Relaxed structures from a DFT study of Ta on Nb's site at the 1/2⟨111⟩ 71° mixed dislocation in Nb (Im-3m)

They can include metastable forms and reference structures, such as a clean host or a free molecule. Learned potentials proposed many of the starting structures, and made any amorphous part.

The defect in the dipole's cell (Nb413Ta), relaxed in PBEsol with the first 225 atoms held:
414
Lattice="30.7444 0 -0.4724 1.2565 27.8429 0.4441 0 0 8.5031" pbc="T T T"
Nb 26.394 3.085 -0.128
Nb 18.149 3.307 -0.14
Nb 22.319 5.407 -0.131
Nb 30.457 5.461 -0.126
Nb 26.357 7.661 -0.135
Nb 18.396 7.866 -0.108
Nb 14.752 10.514 -0.018
Nb 10.872 8.431 0.123
Nb 10.966 13.136 0.099
Nb 14.827 15.341 0.065
Nb 7.105 10.689 0.186
Nb 3.557 7.941 0.307
Nb 3.998 3.44 0.402
Nb 8.165 5.905 0.442
Nb 8.289 1.437 0.559
Nb 16.674 1.158 0.729
Nb 12.51 3.631 0.707
Nb 20.915 3.177 0.809
Nb 29.146 3.159 0.826
Nb 25.023 5.361 0.81
Nb 16.885 5.607 0.83
Nb 29.027 7.71 0.813
Nb 21.031 7.76 0.818
Nb 17.26 10.335 0.872
Nb 13.279 8.176 0.956
Nb 13.538 13.018 1
Nb 9.66 15.501 1.049
Nb 13.57 17.788 1.04
Nb 9.613 20.188 1.047
Nb 13.65 22.444 1.043
Nb 9.574 24.763 1.041
Nb 5.377 26.858 0.972
Nb 9.675 10.825 1.059
Nb 13.706 26.983 1.07
Nb 6.088 8.137 1.176
Nb 2.453 5.571 1.292
Nb 2.664 1.147 1.396
Nb 6.842 3.615 1.421
Nb 11.069 1.441 1.576
Nb 19.48 0.996 1.702
Nb 15.344 3.463 1.724
Nb 11.181 5.919 1.677
Nb 23.657 3.092 1.754
Nb 27.733 5.382 1.756
Nb 19.61 5.498 1.765
Nb 23.688 7.681 1.753
Nb 15.797 7.991 1.822
Nb 19.812 10.186 1.781
Nb 12.248 10.722 1.935
Nb 16.075 12.85 1.887
Nb 8.502 8.416 1.996
Nb 8.373 13.119 2.012
Nb 12.254 15.465 1.982
Nb 16.162 17.668 1.966
Nb 8.328 17.838 1.99
Nb 12.283 20.17 1.993
Nb 16.358 22.355 1.983
Nb 8.236 22.465 1.99
Nb 12.312 24.758 1.993
Nb 16.486 26.857 2.045
Nb 8.168 26.983 1.956
Nb 4.601 10.456 2.142
Nb 0.938 7.81 2.226
Nb 1.182 3.284 2.259
Nb 5.244 5.707 2.257
Nb 5.489 1.309 2.388
Nb 9.678 3.696 2.482
Nb 13.861 1.32 2.578
Nb 26.394 3.085 2.706
Nb 18.149 3.307 2.694
Nb 22.319 5.407 2.704
Nb 30.457 5.461 2.708
Nb 14.103 5.736 2.703
Nb 26.357 7.661 2.7
Nb 18.396 7.866 2.727
Nb 14.752 10.515 2.816
Nb 10.966 13.136 2.933
Nb 14.827 15.341 2.9
Nb 10.952 17.855 2.938
Nb 14.94 20.092 2.929
Nb 10.946 22.489 2.937
Nb 6.821 24.687 2.921
Nb 15.053 24.675 2.938
Nb 10.939 27.037 2.932
Nb 10.872 8.432 2.958
Nb 7.105 10.689 3.02
Nb 3.557 7.941 3.141
Nb 3.998 3.44 3.236
Nb 8.165 5.905 3.276
Nb 8.289 1.437 3.393
Nb 12.509 3.631 3.541
Nb 16.674 1.158 3.563
Nb 20.915 3.177 3.643
Nb 25.023 5.361 3.644
Nb 29.027 7.71 3.647
Nb 29.146 3.159 3.66
Nb 16.885 5.607 3.665
Nb 21.031 7.76 3.652
Nb 17.26 10.335 3.706
Nb 13.28 8.177 3.79
Nb 13.538 13.018 3.834
Nb 5.377 26.858 3.806
Nb 9.676 10.825 3.894
Nb 9.66 15.501 3.884
Nb 13.57 17.788 3.875
Nb 9.613 20.188 3.881
Nb 13.65 22.444 3.878
Nb 9.574 24.763 3.875
Nb 13.706 26.983 3.904
Nb 6.088 8.137 4.011
Nb 2.453 5.571 4.126
Nb 2.664 1.147 4.23
Nb 6.842 3.615 4.256
Nb 11.069 1.441 4.411
Nb 19.48 0.996 4.537
Nb 11.181 5.919 4.512
Nb 23.656 3.092 4.588
Nb 15.344 3.463 4.558
Nb 27.733 5.382 4.591
Nb 19.61 5.498 4.599
Nb 23.688 7.681 4.587
Nb 19.812 10.186 4.616
Nb 15.797 7.991 4.657
Nb 16.075 12.85 4.722
Nb 8.502 8.416 4.83
Nb 12.248 10.722 4.769
Nb 8.373 13.119 4.846
Nb 12.254 15.465 4.816
Nb 16.162 17.668 4.8
Nb 8.328 17.838 4.824
Nb 12.283 20.17 4.828
Nb 16.358 22.355 4.817
Nb 8.236 22.465 4.825
Nb 12.312 24.758 4.828
Nb 8.168 26.983 4.79
Nb 16.486 26.857 4.879
Nb 4.601 10.456 4.977
Nb 1.182 3.284 5.094
Nb 5.244 5.707 5.091
Nb 0.938 7.81 5.06
Nb 5.489 1.309 5.222
Nb 9.678 3.696 5.316
Nb 13.861 1.319 5.412
Nb 26.393 3.085 5.54
Nb 18.149 3.307 5.528
Nb 22.319 5.407 5.538
Nb 30.457 5.461 5.543
Nb 14.103 5.736 5.537
Nb 26.357 7.661 5.534
Nb 18.396 7.866 5.561
Nb 14.752 10.514 5.65
Nb 14.827 15.341 5.734
Nb 10.872 8.432 5.792
Nb 10.966 13.136 5.768
Nb 10.952 17.856 5.772
Nb 14.94 20.092 5.763
Nb 10.947 22.489 5.772
Nb 6.821 24.687 5.755
Nb 15.053 24.675 5.772
Nb 10.939 27.037 5.767
Nb 7.105 10.689 5.855
Nb 3.557 7.941 5.976
Nb 3.998 3.44 6.071
Nb 8.165 5.905 6.11
Nb 8.289 1.437 6.228
Nb 16.674 1.158 6.397
Nb 12.51 3.63 6.376
Nb 20.914 3.177 6.478
Nb 29.146 3.159 6.495
Nb 25.023 5.361 6.478
Nb 16.885 5.607 6.499
Nb 29.027 7.71 6.481
Nb 21.031 7.76 6.487
Nb 17.26 10.335 6.54
Nb 13.28 8.177 6.625
Nb 5.377 26.858 6.64
Nb 9.676 10.825 6.728
Nb 13.538 13.018 6.668
Nb 9.66 15.502 6.718
Nb 13.57 17.788 6.709
Nb 9.613 20.188 6.715
Nb 13.65 22.444 6.712
Nb 9.574 24.763 6.71
Nb 13.706 26.983 6.739
Nb 6.088 8.137 6.845
Nb 2.453 5.571 6.96
Nb 2.664 1.147 7.064
Nb 6.842 3.615 7.09
Nb 11.069 1.441 7.245
Nb 11.181 5.919 7.346
Nb 19.48 0.996 7.371
Nb 23.656 3.092 7.422
Nb 15.344 3.463 7.393
Nb 27.733 5.382 7.425
Nb 19.61 5.498 7.433
Nb 23.687 7.681 7.422
Nb 19.812 10.186 7.45
Nb 15.797 7.991 7.491
Nb 12.248 10.722 7.603
Nb 16.075 12.85 7.556
Nb 16.162 17.668 7.634
Nb 8.168 26.983 7.624
Nb 8.502 8.416 7.665
Nb 8.373 13.119 7.68
Nb 12.254 15.465 7.651
Nb 8.328 17.838 7.658
Nb 12.283 20.17 7.662
Nb 16.358 22.355 7.652
Nb 8.236 22.465 7.659
Nb 12.312 24.758 7.662
Nb 16.486 26.857 7.713
Nb 4.601 10.456 7.811
Nb 1.182 3.284 7.928
Nb 5.244 5.707 7.926
Nb 0.938 7.81 7.894
Nb 5.489 1.31 8.056
Nb 13.861 1.32 8.246
Nb 9.678 3.696 8.15
Nb 14.103 5.736 8.371
Nb 10.952 17.855 8.606
Nb 14.94 20.092 8.598
Nb 10.947 22.489 8.606
Nb 6.821 24.687 8.589
Nb 15.053 24.675 8.607
Nb 10.939 27.037 8.601
Nb 22.261 0.869 -0.159
Nb 30.171 14.877 -0.199
Nb 30.589 0.987 -0.06
Nb 22.403 10.065 -0.129
Nb 30.254 10.107 -0.138
Nb 26.313 12.348 -0.138
Nb 18.602 12.675 -0.057
Nb 22.436 14.836 -0.088
Nb 18.715 17.519 0.041
Nb 19.082 22.247 0.082
Nb 3.264 12.768 0.235
Nb 23.454 24.224 0.202
Nb 19.291 26.697 0.184
Nb 27.678 26.409 0.351
Nb 27.792 21.928 0.459
Nb 28.869 17.16 0.725
Nb 25.028 0.812 0.814
Nb 25.02 9.995 0.808
Nb 28.905 12.416 0.795
Nb 21.147 12.513 0.847
Nb 25.007 14.714 0.814
Nb 25.116 19.425 0.779
Nb 21.224 17.341 0.931
Nb 17.373 15.18 0.969
Nb 17.575 19.987 1.02
Nb 21.861 22.119 1.041
Nb 5.512 22.386 1.039
Nb 1.223 24.404 0.982
Nb 5.803 12.966 1.115
Nb 5.72 17.737 1.051
Nb 1.681 19.902 1.085
Nb 17.817 24.547 1.053
Nb 1.967 15.072 1.153
Nb 22.104 26.534 1.168
Nb 2.081 10.26 1.252
Nb 26.286 24.154 1.261
Nb 30.476 26.534 1.358
Nb 30.722 22.138 1.492
Nb 31.377 17.384 1.609
Nb 27.603 14.73 1.735
Nb 27.798 0.863 1.79
Nb 27.644 10.01 1.757
Nb 23.72 12.387 1.764
Nb 23.727 17.132 1.811
Nb 27.481 19.427 1.757
Nb 19.899 15.005 1.86
Nb 20.175 19.863 1.924
Nb 4.503 15.268 2.041
Nb 4.291 20.036 1.995
Nb 20.62 24.391 2.022
Nb 4.041 24.562 1.96
Nb 24.777 21.934 2.062
Nb 0.727 12.574 2.18
Nb 24.897 26.41 2.169
Nb 29.122 24.228 2.322
Nb 30.171 14.876 2.634
Nb 29.894 19.702 2.582
Nb 22.262 0.868 2.676
Nb 22.403 10.065 2.706
Nb 30.254 10.107 2.697
Nb 26.314 12.348 2.697
Nb 22.436 14.836 2.747
Nb 26.299 17.023 2.69
Nb 30.589 0.987 2.774
Nb 18.602 12.675 2.778
Nb 22.696 19.679 2.79
Nb 2.557 26.697 2.823
Nb 18.715 17.519 2.875
Nb 6.943 20.137 2.934
Nb 19.082 22.247 2.916
Nb 2.771 22.275 2.929
Nb 7.068 15.429 2.952
Nb 3.15 17.582 2.969
Nb 23.455 24.224 3.036
Nb 19.291 26.697 3.018
Nb 3.264 12.768 3.069
Nb 27.678 26.409 3.186
Nb 27.797 21.943 3.297
Nb 25.028 0.812 3.648
Nb 25.02 9.995 3.643
Nb 28.905 12.417 3.629
Nb 25.009 14.715 3.648
Nb 28.87 17.155 3.564
Nb 25.102 19.42 3.617
Nb 21.148 12.513 3.681
Nb 17.373 15.18 3.803
Nb 21.223 17.341 3.764
Nb 1.222 24.403 3.817
Nb 5.803 12.966 3.949
Nb 5.719 17.737 3.885
Nb 1.674 19.902 3.918
Nb 17.575 19.987 3.854
Nb 21.862 22.118 3.876
Nb 5.511 22.385 3.873
Nb 17.817 24.546 3.887
Nb 1.966 15.073 3.987
Nb 22.104 26.534 4.002
Nb 2.082 10.26 4.087
Nb 26.287 24.153 4.095
Nb 30.477 26.536 4.192
Nb 30.721 22.135 4.326
Nb 31.374 17.387 4.443
Nb 27.798 0.863 4.624
Nb 27.644 10.01 4.59
Nb 23.721 12.388 4.599
Nb 27.601 14.73 4.572
Nb 23.726 17.129 4.646
Nb 27.47 19.435 4.588
Nb 19.899 15.005 4.694
Nb 20.172 19.862 4.758
Nb 4.29 20.036 4.83
Nb 4.04 24.561 4.794
Nb 4.503 15.268 4.876
Nb 24.78 21.934 4.895
Nb 20.621 24.391 4.856
Nb 0.727 12.573 5.014
Nb 24.897 26.41 5.003
Nb 29.124 24.231 5.157
Nb 29.883 19.703 5.418
Nb 22.261 0.868 5.51
Nb 22.404 10.064 5.54
Nb 30.254 10.107 5.531
Nb 26.314 12.348 5.531
Nb 30.172 14.875 5.467
Nb 26.299 17.031 5.526
Nb 30.589 0.987 5.609
Nb 18.602 12.674 5.612
Nb 22.436 14.835 5.581
Nb 22.689 19.679 5.623
Nb 18.714 17.519 5.709
Nb 2.556 26.697 5.657
Nb 7.068 15.429 5.787
Nb 3.15 17.582 5.803
Nb 6.944 20.137 5.768
Nb 19.082 22.247 5.751
Nb 2.771 22.274 5.763
Nb 3.264 12.769 5.904
Nb 23.455 24.223 5.871
Nb 19.291 26.697 5.852
Nb 27.678 26.41 6.02
Nb 27.791 21.939 6.133
Nb 28.87 17.156 6.398
Nb 25.088 19.425 6.448
Nb 25.028 0.812 6.483
Nb 25.02 9.995 6.477
Nb 28.905 12.416 6.463
Nb 21.147 12.513 6.515
Nb 25.008 14.717 6.481
Nb 17.373 15.18 6.638
Nb 21.222 17.339 6.599
Nb 5.719 17.738 6.719
Nb 1.674 19.903 6.748
Nb 17.576 19.987 6.689
Nb 21.861 22.118 6.711
Nb 5.512 22.385 6.708
Nb 1.223 24.403 6.651
Nb 17.817 24.546 6.722
Nb 5.803 12.967 6.783
Nb 1.966 15.073 6.822
Nb 22.104 26.534 6.837
Nb 2.081 10.26 6.921
Nb 26.287 24.154 6.93
Nb 30.477 26.535 7.027
Nb 30.724 22.136 7.16
Nb 31.379 17.385 7.277
Nb 27.644 10.01 7.425
Nb 23.72 12.387 7.433
Nb 27.601 14.729 7.404
Ta 27.479 19.428 7.425
Nb 27.799 0.863 7.459
Nb 19.9 15.005 7.529
Nb 23.725 17.132 7.48
Nb 20.176 19.863 7.594
Nb 4.04 24.562 7.628
Nb 4.503 15.269 7.71
Nb 4.29 20.036 7.663
Nb 24.777 21.935 7.73
Nb 20.621 24.391 7.69
Nb 0.727 12.574 7.848
Nb 24.897 26.41 7.837
Nb 29.123 24.227 7.992
Nb 29.914 19.699 8.257
Nb 26.297 17.023 8.358
Nb 22.698 19.68 8.464
Nb 2.556 26.698 8.491
Nb 7.068 15.429 8.621
Nb 3.152 17.582 8.638
Nb 6.943 20.137 8.603
Nb 2.772 22.275 8.597

The defect in the dipole's cell (Nb413Ta), relaxed in PBEsol with the first 225 atoms held:
414
Lattice="30.7444 0 -0.4724 1.2565 27.8429 0.4441 0 0 8.5031" pbc="T T T"
Nb 18.149 3.307 -0.14
Nb 22.319 5.407 -0.131
Nb 30.457 5.461 -0.126
Nb 26.357 7.661 -0.135
Nb 18.396 7.866 -0.108
Nb 22.403 10.064 -0.128
Nb 30.254 10.107 -0.138
Nb 18.601 12.674 -0.056
Nb 14.752 10.514 -0.018
Nb 10.872 8.431 0.123
Nb 10.966 13.136 0.099
Nb 14.827 15.341 0.065
Nb 7.105 10.689 0.186
Nb 3.557 7.941 0.307
Nb 3.998 3.44 0.402
Nb 8.165 5.905 0.442
Nb 8.289 1.437 0.559
Nb 16.674 1.158 0.729
Nb 12.51 3.631 0.707
Nb 25.023 5.361 0.81
Nb 16.885 5.607 0.83
Nb 29.027 7.71 0.813
Nb 21.031 7.76 0.818
Nb 25.02 9.994 0.808
Nb 21.147 12.513 0.847
Nb 17.26 10.335 0.872
Nb 13.279 8.176 0.956
Nb 13.538 13.018 1
Nb 17.373 15.18 0.97
Nb 9.66 15.501 1.049
Nb 13.57 17.788 1.04
Nb 9.613 20.188 1.047
Nb 13.65 22.444 1.043
Nb 9.574 24.763 1.041
Nb 9.675 10.825 1.059
Nb 5.803 12.966 1.114
Nb 13.706 26.983 1.07
Nb 6.088 8.137 1.176
Nb 2.453 5.571 1.292
Nb 2.082 10.26 1.252
Nb 6.842 3.615 1.421
Nb 11.069 1.441 1.576
Nb 15.344 3.463 1.724
Nb 11.181 5.919 1.677
Nb 27.733 5.382 1.756
Nb 19.61 5.498 1.765
Nb 23.688 7.681 1.753
Nb 15.797 7.991 1.822
Nb 27.645 10.01 1.756
Nb 19.812 10.186 1.781
Nb 12.248 10.722 1.935
Nb 16.075 12.85 1.887
Nb 8.502 8.416 1.996
Nb 8.373 13.119 2.012
Nb 12.254 15.465 1.982
Nb 16.162 17.668 1.966
Nb 8.328 17.838 1.99
Nb 12.283 20.17 1.993
Nb 16.358 22.355 1.983
Nb 12.312 24.758 1.993
Nb 16.486 26.857 2.045
Nb 8.168 26.983 1.956
Nb 4.601 10.456 2.142
Nb 0.938 7.81 2.226
Nb 5.244 5.707 2.257
Nb 5.489 1.309 2.388
Nb 9.678 3.696 2.482
Nb 13.861 1.32 2.578
Nb 18.149 3.307 2.694
Nb 22.319 5.407 2.704
Nb 30.457 5.461 2.708
Nb 14.103 5.736 2.703
Nb 26.357 7.661 2.7
Nb 18.396 7.866 2.727
Nb 22.403 10.064 2.706
Nb 30.254 10.107 2.697
Nb 14.752 10.515 2.816
Nb 18.601 12.674 2.778
Nb 10.966 13.136 2.933
Nb 14.827 15.341 2.9
Nb 10.952 17.855 2.938
Nb 14.94 20.092 2.929
Nb 10.946 22.489 2.937
Nb 15.053 24.675 2.938
Nb 10.939 27.037 2.932
Nb 10.872 8.432 2.958
Nb 7.105 10.689 3.02
Nb 7.068 15.429 2.952
Nb 3.557 7.941 3.141
Nb 3.998 3.44 3.236
Nb 8.165 5.905 3.276
Nb 8.289 1.437 3.393
Nb 12.509 3.631 3.541
Nb 16.674 1.158 3.563
Nb 25.023 5.361 3.644
Nb 29.027 7.71 3.647
Nb 25.02 9.994 3.643
Nb 16.885 5.607 3.665
Nb 21.031 7.76 3.652
Nb 17.26 10.335 3.706
Nb 21.147 12.513 3.681
Nb 13.28 8.177 3.79
Nb 13.538 13.018 3.834
Nb 17.373 15.18 3.804
Nb 9.676 10.825 3.894
Nb 5.803 12.967 3.948
Nb 9.66 15.501 3.884
Nb 13.57 17.788 3.875
Nb 9.613 20.188 3.881
Nb 13.65 22.444 3.878
Nb 9.574 24.763 3.875
Nb 13.706 26.983 3.904
Nb 6.088 8.137 4.011
Nb 2.453 5.571 4.126
Nb 2.081 10.26 4.086
Nb 6.842 3.615 4.256
Nb 11.069 1.441 4.411
Nb 11.181 5.919 4.512
Nb 15.344 3.463 4.558
Nb 27.733 5.382 4.591
Nb 19.61 5.498 4.599
Nb 23.688 7.681 4.587
Nb 27.644 10.01 4.591
Nb 19.812 10.186 4.616
Nb 15.797 7.991 4.657
Nb 16.075 12.85 4.722
Nb 8.502 8.416 4.83
Nb 12.248 10.722 4.769
Nb 8.373 13.119 4.846
Nb 12.254 15.465 4.816
Nb 16.162 17.668 4.8
Nb 8.328 17.838 4.824
Nb 12.283 20.17 4.828
Nb 16.358 22.355 4.817
Nb 12.312 24.758 4.828
Nb 8.168 26.983 4.79
Nb 16.486 26.857 4.879
Nb 4.601 10.456 4.977
Nb 5.244 5.707 5.091
Nb 0.938 7.81 5.06
Nb 5.489 1.309 5.222
Nb 9.678 3.696 5.316
Nb 13.861 1.319 5.412
Nb 18.149 3.307 5.528
Nb 22.319 5.407 5.538
Nb 30.457 5.461 5.543
Nb 14.103 5.736 5.537
Nb 26.357 7.661 5.534
Nb 22.403 10.064 5.54
Nb 30.254 10.107 5.531
Nb 18.396 7.866 5.561
Nb 18.601 12.674 5.613
Nb 14.752 10.514 5.65
Nb 14.827 15.341 5.734
Nb 10.872 8.432 5.792
Nb 10.966 13.136 5.768
Nb 7.069 15.429 5.786
Nb 10.952 17.856 5.772
Nb 14.94 20.092 5.763
Nb 10.947 22.489 5.772
Nb 15.053 24.675 5.772
Nb 10.939 27.037 5.767
Nb 7.105 10.689 5.855
Nb 3.557 7.941 5.976
Nb 3.998 3.44 6.071
Nb 8.165 5.905 6.11
Nb 8.289 1.437 6.228
Nb 16.674 1.158 6.397
Nb 12.51 3.63 6.376
Nb 25.023 5.361 6.478
Nb 16.885 5.607 6.499
Nb 29.027 7.71 6.481
Nb 21.031 7.76 6.487
Nb 25.02 9.994 6.477
Nb 17.26 10.335 6.54
Nb 21.147 12.513 6.516
Nb 13.28 8.177 6.625
Nb 17.373 15.18 6.638
Nb 9.676 10.825 6.728
Nb 13.538 13.018 6.668
Nb 9.66 15.502 6.718
Nb 13.57 17.788 6.709
Nb 9.613 20.188 6.715
Nb 13.65 22.444 6.712
Nb 9.574 24.763 6.71
Nb 13.706 26.983 6.739
Nb 6.088 8.137 6.845
Nb 5.803 12.967 6.783
Nb 2.082 10.26 6.921
Nb 2.453 5.571 6.96
Nb 6.842 3.615 7.09
Nb 11.069 1.441 7.245
Nb 11.181 5.919 7.346
Nb 15.344 3.463 7.393
Nb 27.733 5.382 7.425
Nb 19.61 5.498 7.433
Nb 23.687 7.681 7.422
Nb 27.644 10.01 7.425
Nb 19.812 10.186 7.45
Nb 15.797 7.991 7.491
Nb 12.248 10.722 7.603
Nb 16.075 12.85 7.556
Nb 16.162 17.668 7.634
Nb 8.168 26.983 7.624
Nb 8.502 8.416 7.665
Nb 8.373 13.119 7.68
Nb 12.254 15.465 7.651
Nb 8.328 17.838 7.658
Nb 12.283 20.17 7.662
Nb 16.358 22.355 7.652
Nb 12.312 24.758 7.662
Nb 16.486 26.857 7.713
Nb 4.601 10.456 7.811
Nb 5.244 5.707 7.926
Nb 0.938 7.81 7.894
Nb 5.489 1.31 8.056
Nb 13.861 1.32 8.246
Nb 9.678 3.696 8.15
Nb 14.103 5.736 8.371
Nb 7.068 15.429 8.62
Nb 10.952 17.855 8.606
Nb 14.94 20.092 8.598
Nb 10.947 22.489 8.606
Nb 15.053 24.675 8.607
Nb 10.939 27.037 8.601
Nb 22.261 0.869 -0.157
Nb 30.171 14.879 -0.203
Nb 30.591 0.989 -0.06
Nb 26.394 3.086 -0.129
Nb 26.314 12.347 -0.138
Nb 22.435 14.833 -0.088
Nb 18.713 17.519 0.041
Nb 19.086 22.247 0.082
Nb 3.264 12.77 0.233
Nb 23.463 24.221 0.207
Nb 19.293 26.695 0.185
Nb 27.679 26.417 0.353
Ta 27.807 21.941 0.467
Nb 28.866 17.158 0.726
Nb 25.028 0.814 0.815
Nb 20.915 3.177 0.809
Nb 29.147 3.16 0.826
Nb 28.906 12.417 0.794
Nb 25.007 14.711 0.813
Nb 25.098 19.413 0.789
Nb 21.221 17.338 0.931
Nb 5.717 17.738 1.049
Nb 17.576 19.988 1.02
Nb 21.872 22.117 1.045
Nb 5.51 22.384 1.039
Nb 1.223 24.406 0.981
Nb 5.377 26.857 0.971
Nb 1.965 15.076 1.15
Nb 1.667 19.904 1.077
Nb 17.819 24.546 1.054
Nb 22.106 26.533 1.171
Nb 26.288 24.162 1.27
Nb 2.665 1.147 1.396
Nb 30.478 26.537 1.359
Nb 30.719 22.137 1.487
Nb 31.37 17.392 1.604
Nb 19.481 0.996 1.702
Nb 27.601 14.727 1.735
Nb 27.799 0.865 1.79
Nb 23.657 3.093 1.754
Nb 23.72 12.385 1.764
Nb 23.723 17.126 1.812
Nb 27.464 19.429 1.755
Nb 19.899 15.004 1.86
Nb 20.176 19.863 1.925
Nb 4.502 15.27 2.039
Nb 4.287 20.036 1.993
Nb 8.235 22.465 1.99
Nb 20.625 24.389 2.024
Nb 4.04 24.56 1.959
Nb 24.81 21.93 2.065
Nb 0.728 12.576 2.179
Nb 24.896 26.411 2.174
Nb 1.183 3.284 2.259
Nb 29.116 24.225 2.316
Nb 30.172 14.879 2.632
Nb 29.879 19.71 2.568
Nb 22.261 0.868 2.678
Nb 26.394 3.086 2.706
Nb 26.314 12.347 2.696
Nb 22.435 14.834 2.747
Nb 26.296 17.018 2.689
Nb 30.59 0.987 2.774
Nb 22.694 19.676 2.791
Nb 2.558 26.697 2.822
Nb 18.714 17.519 2.876
Nb 6.942 20.136 2.934
Nb 19.085 22.247 2.917
Nb 2.769 22.274 2.927
Nb 6.82 24.686 2.921
Nb 3.147 17.585 2.966
Nb 23.46 24.22 3.042
Nb 19.292 26.696 3.019
Nb 3.264 12.77 3.068
Nb 27.679 26.412 3.188
Nb 27.801 21.936 3.31
Nb 25.028 0.813 3.65
Nb 20.915 3.177 3.644
Nb 28.906 12.417 3.629
Nb 25.007 14.712 3.647
Nb 28.868 17.156 3.559
Nb 25.1 19.416 3.625
Nb 29.147 3.159 3.66
Nb 21.221 17.339 3.765
Nb 1.221 24.404 3.814
Nb 5.377 26.857 3.806
Nb 5.717 17.738 3.884
Nb 1.667 19.905 3.911
Nb 17.576 19.988 3.855
Nb 21.869 22.117 3.879
Nb 5.511 22.384 3.873
Nb 17.819 24.546 3.888
Nb 1.966 15.077 3.984
Nb 22.105 26.532 4.006
Nb 26.29 24.155 4.105
Nb 2.665 1.147 4.23
Nb 30.479 26.536 4.191
Nb 30.722 22.139 4.325
Nb 31.371 17.391 4.438
Nb 19.481 0.995 4.537
Nb 27.799 0.865 4.624
Nb 23.657 3.092 4.588
Nb 23.72 12.386 4.598
Nb 27.602 14.727 4.569
Nb 23.724 17.127 4.647
Nb 27.469 19.426 4.589
Nb 19.899 15.004 4.695
Nb 20.175 19.863 4.759
Nb 4.287 20.036 4.827
Nb 8.235 22.465 4.825
Nb 4.04 24.56 4.793
Nb 4.502 15.27 4.874
Nb 24.793 21.931 4.903
Nb 20.625 24.389 4.858
Nb 0.728 12.576 5.013
Nb 24.898 26.409 5.007
Nb 1.182 3.284 5.094
Nb 29.127 24.235 5.155
Nb 29.882 19.707 5.402
Nb 22.262 0.867 5.513
Nb 26.394 3.086 5.54
Nb 26.314 12.347 5.531
Nb 30.172 14.879 5.466
Nb 26.298 17.019 5.523
Nb 30.591 0.989 5.608
Nb 22.435 14.834 5.581
Nb 22.692 19.676 5.625
Nb 18.713 17.519 5.71
Nb 2.558 26.697 5.656
Nb 3.146 17.585 5.8
Nb 6.942 20.136 5.768
Nb 19.084 22.247 5.751
Nb 2.769 22.274 5.762
Nb 6.82 24.686 5.755
Nb 3.264 12.77 5.902
Nb 23.463 24.22 5.877
Nb 19.293 26.695 5.854
Nb 27.679 26.412 6.022
Nb 27.808 21.941 6.133
Nb 28.867 17.158 6.395
Nb 25.028 0.814 6.484
Nb 20.915 3.177 6.478
Nb 29.147 3.159 6.495
Nb 28.906 12.417 6.463
Nb 25.007 14.712 6.482
Nb 25.096 19.413 6.456
Nb 21.221 17.339 6.6
Nb 5.377 26.857 6.64
Nb 5.717 17.738 6.718
Nb 1.667 19.905 6.746
Nb 17.576 19.988 6.689
Nb 21.87 22.117 6.714
Nb 5.51 22.384 6.707
Nb 1.224 24.405 6.65
Nb 17.819 24.546 6.722
Nb 1.966 15.076 6.819
Nb 22.106 26.532 6.84
Nb 26.299 24.148 6.941
Nb 30.482 26.54 7.025
Nb 2.665 1.147 7.064
Nb 30.715 22.138 7.162
Nb 31.37 17.391 7.272
Nb 19.481 0.996 7.371
Nb 23.656 3.093 7.422
Nb 23.72 12.385 7.432
Nb 27.602 14.727 7.404
Nb 27.462 19.441 7.425
Nb 27.8 0.866 7.459
Nb 19.899 15.004 7.529
Nb 23.723 17.126 7.481
Nb 20.176 19.863 7.593
Nb 4.041 24.561 7.628
Nb 4.502 15.27 7.708
Nb 4.287 20.035 7.662
Nb 24.807 21.926 7.74
Nb 8.235 22.464 7.659
Nb 20.626 24.388 7.693
Nb 0.728 12.575 7.847
Nb 24.899 26.409 7.839
Nb 1.182 3.284 7.928
Nb 29.127 24.241 7.988
Nb 29.878 19.71 8.24
Nb 26.297 17.021 8.356
Nb 22.693 19.675 8.46
Nb 2.559 26.698 8.491
Nb 3.146 17.585 8.634
Nb 6.942 20.136 8.602
Nb 2.768 22.274 8.595
Nb 6.82 24.686 8.589
